Simulation summary

Calculations on tetrakis(dimethylamido)hafnium adsorbed on a full inhibitor layer of pyrrole (bound by pyrrole + OH* → C4H4N* + H2O; 3.3 per nm²) on a-HfO2 with an OH site density of 6.7 sites/nm² (1.19 nm² cell) with optB88-vdW//r2SCAN+rVV10 (remark: not checked against measurements; one patch of a glass that a learned potential made) yield a molecular adsorption energy (negative if bound) of -1.25 eV. With optB88-vdW//r2SCAN+rVV10, we obtain for (2,4-dimethylpentadienyl)(ethylcyclopentadienyl)ruthenium adsorbed on a full inhibitor layer of butanal (bound by butanal → C4H7O* + ½ H2; 5.6 per nm²), less one molecule per cell, on bare TiN(100) (1.78 nm² cell) (remark: not checked against measurements) a molecular adsorption energy (negative if bound) of -0.94 eV. With rev-vdW-DF2//r2SCAN+rVV10, we obtain for MoCl5 adsorbed on a full inhibitor layer of N,N-dimethylaniline (bound by PhNMe2 → C8H10N* + ½ H2; 2.0 per nm²), less one molecule per cell, on bare Mo(110) slab (1.54 nm² cell) (remark: not checked against measurements) a molecular adsorption energy (negative if bound) of -6.14 eV. With RPBE//r2SCAN+rVV10, we obtain for MoO2Cl2 adsorbed on O-precovered Ru(0001) (θ = 0.25 ML, hcp hollows, 2×2 structure) (1.01 nm² cell) (remark: not checked against measurements) a molecular adsorption energy (negative if bound) of -0.09 eV. With HSE06-D3(BJ)//r2SCAN+rVV10, we obtain for (dimethylamino)dimethyl(octyl)silane adsorbed on methylated a-SiO2 representing SiOCH, with surface densities of 2.8 nm⁻² for Si-CH3 and 1.4 nm⁻² for OH (2.90 nm² cell) (remark: not checked against measurements; one patch of a glass that a learned potential made; the slab may have a lower form) a molecular adsorption energy (negative if bound) of -1.21 eV. Calculations on MoCl5 adsorbed on a full inhibitor layer of CF3COOH (bound by CF3COOH + NH2* → C2O2F3* + NH3; 3.4 per nm²), less one molecule per cell, on amorphous Si3N4 with 4.3 NH2 and 4.3 NH per nm² (1.16 nm² cell) with optB88-vdW//r2SCAN+rVV10 (remark: not checked against measurements; one patch of a glass that a learned potential made; the slab has a lower form) yield a molecular adsorption energy (negative if bound) of -1.21 eV. With r2SCAN+rVV10, we obtain for SiH2I2 adsorbed on a full inhibitor layer of (dimethylamino)trimethylsilane (bound by SiMe3(NMe2) → SiC5H14N* + ½ H2; 2.0 per nm²), less one molecule per cell, on bare W(110) slab (1.48 nm² cell) (remark: not checked against measurements) a molecular adsorption energy (negative if bound) of -3.59 eV. With HSE06-D3(BJ)//r2SCAN+rVV10, we obtain for MoCl5 adsorbed on a full inhibitor layer of CF3C2H4SH (bound by CF3C2H4SH + OH* → C3H4SF3* + H2O; 2.7 per nm²), less one molecule per cell, on amorphous Al2O3 with 7.2 OH per nm² (1.11 nm² cell) (remark: not checked against measurements; one patch of a glass that a learned potential made; the slab has a lower form) a molecular adsorption energy (negative if bound) of -2.03 eV.